{"formula": "β-Si3N4", "sg": "P63/m", "case": "Ge on Si's site next to Mg on Si's site, charge -1, spin 1/2, about Cs symmetry, nucleus: N with 1 Si at 1.73 Å, 1 Ge at 1.82 Å and 1 Mg at 2.00 Å, with the most spin", "xc": "r²SCAN on HSE06 geometries", "net spin within the atom's Voronoi cell [electrons]": 0.717}
{"formula": "clean Cu(111) surface", "case": "one impact of a neutral 75 eV Ar atom, θ_i = 0° from the normal, aim point 0.1 Å off the topmost Cu, impact parameter b = 0.10 Å (top Cu) and 1.36 Å (Cu, 2.1 Å deep), T_slab = 0 K", "xc": "PBEsol on r²SCAN geometries", "remark": "not checked against measurements; the pseudopotentials make the closest collision's repulsion too high; one trajectory, not a mean", "ΔE from the pre-impact slab and free projectile to the relaxed slab and everything that left it, at rest [eV]": 1.96}
{"formula": "TiTaN2", "sg": "I4_1/amd", "case": "Pt diffusing by the vacancy mechanism, ordered compound, not a random alloy, X_N–V_N pair (X = migrating atom)", "xc": "RPBE on r²SCAN geometries", "remark": "the same calculation in r2SCAN missed its lab check; diffusion in real samples may be far faster", "equilibrium-vacancy diffusion activation energy with the chemical potential set by N2 [eV]": 3.63}
{"formula": "a shorted capacitor of polar (Pca21) ZrO2 (111) between Ru(0001) electrodes", "case": "6 cation planes thick, hcp Ru strained to fit the film, abrupt single-domain model, polarization counted from cubic fluorite, with 1/2 O added for each outermost cation at its top interface, polarized toward the top interface", "xc": "PBEsol on r²SCAN+rVV10 geometries", "remark": "not checked against measurements", "electric field in the film perpendicular to the interfaces (positive in the polarisation direction) [MV/cm]": 3.1}
{"formula": "WO3", "sg": "P2_1/c", "case": "Ag interstitial defect", "xc": "DD-RSH-CAM", "remark": "a lower state may be missing; less sure for a partly filled d or f shell; this method missed its lab check", "charge-state transition level (2+/3+) referenced to the VBM [eV]": 0.70, "charge-state transition level (2+/3+) under the CBM [eV]": 3.16, "charge-state transition level (+/2+) referenced to the VBM [eV]": 1.08, "charge-state transition level (+/2+) under the CBM [eV]": 2.78}
{"formula": "Hf(MeCp)2(NH2) adsorbed on Hf/N-terminated HfN(100)", "xc": "rev-vdW-DF2", "remark": "this method missed its lab check", "ΔE_f [Hf(s), CH4(g), NH3(g), H2(g) reference] [eV]": 8.36}
{"formula": "reaction Rh(EtCp)(chd)* → Rh(chd)* + (EtCp)* on Rh(111) precovered with 5.7 NH per nm²", "case": "1.57 nm² cell, chd: 1,3-cyclohexadiene", "xc": "rev-vdW-DF2", "remark": "this method missed its lab check on clean surfaces' barriers; DFT didn't follow the whole path", "activation energy from the adsorbed reactant [eV]": 2.03, "saddle-point energy with respect to the gaseous reactant [eV]": 1.03}
{"formula": "Ni2Si", "sg": "Pnma", "case": "Y diffusing by the vacancy mechanism, Ni-site species + V_Ni pair, cell setting with b < a < c", "xc": "PBEsol on r²SCAN geometries", "remark": "not checked against measurements; an upper bound; activation energies built on it missed their lab check", "E_m along [100] [eV]": 1.65, "upper bound on the migration barrier for three-dimensional diffusion [eV]": 2.02, "highest saddle-point energy for solute jumps, relative to the most stable solute–vacancy pair [eV]": 1.08}